{"formula": "Mg diffusion along the coincidence interface of Rh(111) with Ti-terminated TiN(111)", "case": "matched at 16:13 surface cells, rotated by 13.9°, TiN strained by -0.4% and -0.4%", "xc": "GGA-PBEsol", "remark": "the same calculation in r2SCAN missed its lab check; an idealized interface; metastable, as the host can rebuild around the defect", "energy of substitutional Mg paired with an Rh-site vacancy, relative to the lowest-energy Mg state there [eV]": 1.45}